r2SCAN on r2SCAN+rVV10 geometries gives reacted HCOOH (split into CHO2 (on Hf) and H (on O)) on OH-terminated m-HfO2(001) (7.6 bridging OH nm⁻²) (areal coverage of 0.95 per square nanometer) (remark: other products may be lower) a change in the vacuum energy level from the adsorbate-free to the adsorbate-covered surface of 0.00 eV.